Calculated properties

compound; symmetry; case; method; remark; result
HfZr2TiN4; Pmmm, no. 47; -; PBEsol; without LO-TO splitting; highest Γ-point phonon frequency 586 cm⁻¹
MnIn2; P4/mmm, no. 123; -; HSE06; -; min. optical phonon freq. at Γ (imag. as negative) 42.30 cm⁻¹
HfGeO4; I41/amd, no. 141; -; PET-OMAD-S (machine-learned potential); without LO-TO splitting; highest Γ-point phonon frequency 889 cm⁻¹
Y4AsBi2Sb; Cmmm, no. 65; -; LDA; -; volume 27.3 A^3/atom
ordered Mg0.5Cd0.5Se; P-4m2, no. 115; -; DD-RSH-CAM; -; theoretical lowest direct band-gap energy E_dir 2.905 eV
Ga3AlSbN3; Pm, no. 6; -; HSE06; -; formation energy per atom -0.30 eV atom⁻¹
MoN; P63/mmc, no. 194; -; HISS; -; average DOS within approximately ±0.2 eV of the Fermi level 0.246 states/eV per atom
NbNi; P4/mmm, no. 123; same cell size and shape as VNi; LDA; -; total magnetic moment per atom 0.00 μB per atom
BeCdGe2As4; I-4, no. 82; -; mBJ; -; CBM effective mass 0.25 mₑ
TaNbCuNi; P4mm, no. 99; -; HSE06; doubtful: it includes the strain energy of another functional's geometry; formation energy per atom -0.03 eV atom⁻¹
CdSnTeO6; P312, no. 149; -; r²SCAN+rVV10; -; volume 12.7 A^3/atom
Zr2Ti3Ir; R-3m; -; SCAN+rVV10; -; formation energy per atom -0.56 eV atom⁻¹
RbTlO; R3m, no. 160; -; LDA; -; ΘD (elastic) 174.5 K
Y2Ga2AlBAs6; C2, no. 5; -; PBEsol; -; theoretical VBM–CBM gap 0.55 eV
Ta3C2P; P63/mmc, no. 194; -; r2SCAN; -; formation energy per atom -0.78 eV atom⁻¹
MgIn2HfO6; R3; -; LDA; -; theoretical VBM–CBM gap 2.55 eV